Simulation summary

## GaHfLa in P4/nmm
DFT (r2SCAN) results
calculated band gap: 0.0 eV

## Ba3PdRh in P21/m
DFT (r2SCAN) results
calculated band gap: 0.0 eV

## MgNa2NpS4 in P2/m
hybrid DFT (HSE06) results
calculated band gap: 2.7 eV

## Cl6LiPb2Rb in R3
hybrid DFT (HSE06) results
calculated band gap: 4.2 eV

## C14H18N4O12Zn in P-1
hybrid DFT (HSE06) results
calculated band gap: 3.8 eV

## PSe2 in C2/m
hybrid DFT (HSE06) results
calculated band gap: 0.9 eV

## Br6InRb2Tl3 in C2/m
hybrid DFT (HSE06) results
calculated band gap: 2.9 eV

## F6O2Zn2 in P2/c
r2SCAN+rVV10 results
calculated band gap: 0.0 eV